First-principles data

formula, symmetry, system, functional, remark, result
3C-silicon carbide, -, Rh-on-C substitution (Rh_C), HSE06 + a hydrogenic model with r2SCAN's band mass, less sure for a partly filled d or f shell, charge-state transition level (+/0) referenced to the VBM 2.19 eV; charge-state transition level (+/0) under the CBM 0.04 eV
β-molybdenum disilicide, P6222, W interstitial (W_i), r2SCAN with HSE06 band edges, "an unsure finite-size correction; a lower state may be missing; spin-orbit coupling matters here, and is left out; less sure for a partly filled d or f shell; a charge may not be stable; this method missed its lab check", charge-state transition level (2+/0) referenced to the VBM 0.25 eV; charge-state transition level (2+/0) under the CBM 0.29 eV
InGaZnO4, P2/m, "interstitial O, with its cations ordered, net spin 1 μB at charge -1 and 0 μB at charge -2", HSE, one charge is never the lowest (negative U), charge-state transition level (-/2-) referenced to the VBM 2.26 eV; charge-state transition level (-/2-) under the CBM 0.76 eV
wurtzite cadmium selenide, P63mc, Ge-on-Se substitution (Ge_Se), HSE, "spin-orbit coupling matters here, and is left out", charge-state transition level (4+/2+) referenced to the VBM 0.32 eV; charge-state transition level (4+/2+) under the CBM 1.26 eV; charge-state transition level (2+/0) referenced to the VBM 0.88 eV; charge-state transition level (2+/0) under the CBM 0.71 eV; charge-state transition level (0/-) referenced to the VBM 1.26 eV; charge-state transition level (0/-) under the CBM 0.32 eV
cross-layer V_Te–Mo_Te complex in freestanding single-layer 2H-MoTe2, -, -, dielectric-dependent range-separated hybrid r2SCAN, such values missed their lab check, charge-state transition level (0/-) referenced to the VBM 1.33 eV; charge-state transition level (0/-) under the CBM 0.58 eV; ε(0/-1) vs. vacuum -4.07 eV; charge-state transition level (-/2-) referenced to the VBM 1.66 eV; charge-state transition level (-/2-) under the CBM 0.24 eV; ε(-1/-2) vs. vacuum -3.74 eV
bixbyite Dy2O3, -, "boron-on-dysprosium substitution, substitutional site 8a, coordination number 6 with O ligands, mean bond length at the site 2.28 Å", r2SCAN with HSE06 band edges + a polaron self-interaction correction, the host's gap may be too narrow; the carriers probably lie mostly on the host's atoms; 4f levels left out, charge-state transition level (+/0) referenced to the VBM 1.31 eV; charge-state transition level (+/0) under the CBM 4.14 eV
wurtzite aluminum nitride, -, "B-on-Al substitution adjacent to a B-on-Al substitution (B_Al–B_Al), in its lowest form at each charge", HSE, the pair may not be bound; its two charges lie on unlike sites or axes; not checked against measurements, charge-state transition level (+/0) referenced to the VBM 1.27 eV; pressure coefficient of ε(+1/0) − EV -36 meV/GPa; ∂(E_CBM − ε(+1/0))/∂P 80 meV/GPa
baddeleyite-type hafnium oxide, -, Mo interstitial (Mo_i), DD-RSH-CAM, a lower state may be missing; less sure for a partly filled d or f shell; an unsure finite-size correction; the carriers may be the host's own; a charge may not be stable; this method missed its lab check, charge-state transition level (6+/5+) referenced to the VBM 0.73 eV; charge-state transition level (6+/5+) under the CBM 6.05 eV
α-Al2O3, R-3c, "C on Al's site next to F on O's site, in its lowest form at each charge", HSE, not checked against measurements, charge-state transition level (+/0) referenced to the VBM 4.73 eV; pressure coefficient of ε(+1/0) − EV 6 meV/GPa; ∂(E_CBM − ε(+1/0))/∂P 46 meV/GPa
2H-tungsten disulfide, -, Si interstitial (Si_i), DD-RSH-CAM, a lower state may be missing; this method missed its lab check, charge-state transition level (2+/+) referenced to the VBM 0.87 eV; charge-state transition level (2+/+) under the CBM 0.75 eV
a-InGaZnO (In:Ga:Zn = 2:3:1) with one O atom replaced by N, -, "at an O site originally bonded to Ga at 1.84 Å, Ga at 1.87 Å, In at 2.07 Å", HSE, "a learned potential made the glass; not checked against measurements, and a related check on crystals missed; one site in one model", charge-state transition level (+/-) referenced to the VBM 1.33 eV
wurtzite gallium nitride, P63mc, "Rh interstitial (Rh_i), net spin 1 μB at charge +2 and 2 μB at charge +1", HSE, -, charge-state transition level (2+/+) referenced to the VBM 1.48 eV; charge-state transition level (2+/+) under the CBM 1.73 eV
cubic strontium titanate, Pm-3m, Ga-on-Sr substitution (Ga_Sr), HSE, the host's gap is unsure; this method missed its lab check, charge-state transition level (+/-) referenced to the VBM 2.95 eV; charge-state transition level (+/-) under the CBM 0.38 eV
ferroelectric orthorhombic zirconia, -, B-on-Zr substitution (B_Zr), r2SCAN with HSE06 band edges, the carriers may be the host's own; a charge may not be stable; the host's gap may be too narrow; the carriers probably lie mostly on the host's atoms; this method missed its lab check, charge-state transition level (3+/2+) referenced to the VBM 0.50 eV; charge-state transition level (3+/2+) under the CBM 5.00 eV
B-niobium pentoxide, C2/c, Ge-on-Nb substitution (Ge_Nb), r2SCAN with HSE06 band edges, the host's gap is unsure; the carriers probably lie mostly on the host's atoms; this method missed its lab check, charge-state transition level (+/0) referenced to the VBM 0.62 eV; charge-state transition level (+/0) under the CBM 3.44 eV; charge-state transition level (0/-) referenced to the VBM 1.15 eV; charge-state transition level (0/-) under the CBM 2.91 eV
ordered Ge0.25Si0.75, P-4m2, "Er-on-Si substitution (Er_Si), an ordered alloy, on the 2g site with 2 Si + 2 Ge neighbours at a mean 2.38 Å", HSE, a charge may not be stable; this method missed its lab check; 4f levels left out, charge-state transition level (+/0) referenced to the VBM 0.26 eV; charge-state transition level (+/0) under the CBM 0.66 eV; charge-state transition level (0/-) referenced to the VBM 0.26 eV; charge-state transition level (0/-) under the CBM 0.66 eV
wurtzite BeO, P63mc, Li on Be's site, r2SCAN with HSE06 band edges + a polaron self-interaction correction, the host's gap may be too narrow; this method missed its lab check, charge-state transition level (0/-) referenced to the VBM 1.85 eV; charge-state transition level (0/-) under the CBM 7.71 eV
CdI2-type hafnium disulfide, -, Ta interstitial (Ta_i), HSE, "a lower state may be missing; not converged with the cell's size; spin-orbit coupling matters here, and is left out; a less sure level; less sure for a partly filled d or f shell; an unsure finite-size correction; this method missed its lab check", charge-state transition level (5+/4+) referenced to the VBM 0.32 eV; charge-state transition level (5+/4+) under the CBM 1.51 eV
Cl substituting for S in free-standing monolayer 1T-ZrS2, -, -, r2SCAN+rVV10, "a shallow level, mostly set by the cell's size; depends on the cell's size; such values missed their lab check", charge-state transition level (+/0) referenced to the VBM 1.33 eV; charge-state transition level (+/0) under the CBM 0.20 eV; ε(+1/0) vs. vacuum -5.47 eV
zinc-blende Ge0.5Si0.5, -, Be-on-Si substitution (Be_Si), r2SCAN with HSE06 band edges + a hydrogenic model with r2SCAN's band mass, -, charge-state transition level (0/-) referenced to the VBM 0.03 eV; charge-state transition level (0/-) under the CBM 1.06 eV; charge-state transition level (-/2-) referenced to the VBM 0.13 eV; charge-state transition level (-/2-) under the CBM 0.96 eV
beta-silicon nitride, P63/m, "Au interstitial (Au_i), net spin 1 μB at charge -2 and 0 μB at charge -3", r²SCAN, one charge is never the lowest (negative U); this method missed its lab check, charge-state transition level (2-/3-) referenced to the VBM 4.46 eV; charge-state transition level (2-/3-) under the CBM 0.53 eV
ordered Hf0.5Zr0.5O2, Cmmm, P-on-Zr substitution (P_Zr), r2SCAN with HSE06 band edges, the host's gap may be too narrow; this method missed its lab check, charge-state transition level (+/-) referenced to the VBM 3.48 eV; charge-state transition level (+/-) under the CBM 1.82 eV
cubic Y2O3, Ia-3, "vacancy of O, net spin 1 μB at charge +1 and 0 μB at charge 0", HISS, this method missed its lab check, charge-state transition level (+/0) referenced to the VBM 4.82 eV; charge-state transition level (+/0) under the CBM 1.60 eV
single interstitial La atom in a-Ga2O3, -, mean over cells' lowest sites, PBEsol on r2SCAN geometries, "not checked against measurements; a learned potential made the glass; a charge between them is left out, as it didn't stay on the guest", charge-state transition level (3+/+) referenced to the VBM 1.78 eV
hexagonal lanthanum oxide, P-3m1, "O self-interstitial adjacent to a Si-on-La substitution (O_i–Si_La), in its lowest form at each charge", r²SCAN, the pair may not be bound; not checked against measurements, charge-state transition level (+/-) referenced to the VBM 0.84 eV; pressure coefficient of ε(+1/-1) − EV -9 meV/GPa; ∂(E_CBM − ε(+1/-1))/∂P 11 meV/GPa
free-standing 2H-MoS2 monolayer with Pt at the Mo site, -, -, r2SCAN+rVV10+SOC, such values missed their lab check, charge-state transition level (2+/+) referenced to the VBM -0.69 eV; charge-state transition level (2+/+) under the CBM 2.42 eV; ε(+2/+1) vs. vacuum -6.81 eV; charge-state transition level (-/2-) referenced to the VBM 2.27 eV; charge-state transition level (-/2-) under the CBM -0.55 eV; ε(-1/-2) vs. vacuum -3.85 eV
cubic scandium oxide, -, "H interstitial adjacent to a H interstitial (H_i–H_i), in its lowest form at each charge", DD-r2SCAN, the pair may not be bound; not checked against measurements, charge-state transition level (2+/0) referenced to the VBM 3.92 eV; pressure coefficient of ε(+2/0) − EV -4 meV/GPa; ∂(E_CBM − ε(+2/0))/∂P 12 meV/GPa
an extra Al atom in amorphous SiOCN with 11% H, -, mean over cells' lowest sites, r2SCAN+rVV10 on r2SCAN geometries, not checked against measurements; the glass is a bond-switching model, charge-state transition level (3+/+) referenced to the VBM 0.38 eV; charge-state transition level (+/0) referenced to the VBM 2.71 eV
Cu dissolved interstitially in amorphous silicon nitride SiN:H with 20% H, -, mean over cells' lowest sites, DD-PBE0 on r2SCAN geometries, not checked against measurements; the glass is a bond-switching model; the guest binds to a flaw of the glass in some cells, charge-state transition level (2+/+) referenced to the VBM 0.92 eV; charge-state transition level (+/-) referenced to the VBM 3.47 eV
disilicon dinitride oxide (Si2N2O), Cmc21, "H interstitial adjacent to a H interstitial (H_i–H_i), in its lowest form at each charge", DD-r2SCAN, the pair may not be bound; not checked against measurements, charge-state transition level (2+/0) referenced to the VBM 2.56 eV; pressure coefficient of ε(+2/0) − EV 35 meV/GPa; ∂(E_CBM − ε(+2/0))/∂P 28 meV/GPa
ordered InAs0.25P0.75, P-43m, "W interstitial (W_i), an ordered alloy", DD-RSH-CAM, "a lower state may be missing; spin-orbit coupling matters here, and is left out; less sure for a partly filled d or f shell; this method missed its lab check", charge-state transition level (3+/2+) referenced to the VBM 0.36 eV; charge-state transition level (3+/2+) under the CBM 0.82 eV; charge-state transition level (2+/+) referenced to the VBM 0.71 eV; charge-state transition level (2+/+) under the CBM 0.46 eV
α-Ga2O3, R-3c, B on O's site, r2SCAN with HSE06 band edges, a lower state may be missing; the host's gap may be too narrow; the carriers probably lie mostly on the host's atoms, charge-state transition level (3+/+) referenced to the VBM 4.24 eV; charge-state transition level (3+/+) under the CBM 0.40 eV